Cu2SiSe3 (Cc); r2SCAN+rVV10; calculated Eg^dir 0.72 eV
NbI2 (I4/mmm); r2SCAN+rVV10 (remark: the magnetic order is undecided); largest site-resolved magnetic moment 0.81 Bohr magnetons; saturation magnetization 0.09 T; magnitude of the spin polarisation of the Fermi-level density of states 100 %; energy of the lowest non-ferromagnetic order relative to the ferromagnetic state 1 meV per magnetic atom